GGA-PBEsol predicts that SnZn₂AuLa (No. 107) (with the lattice vectors of SrAuZn₂Sn) has a c-axis resistivity scaling figure of merit (ρ_0λ) of 15.98 10⁻¹⁶ Ω m². r²SCAN gives ZnMgSr₂N (No. 123) a c-axis resistivity scaling figure of merit (ρ_0λ) of 22.37 10⁻¹⁶ Ω m².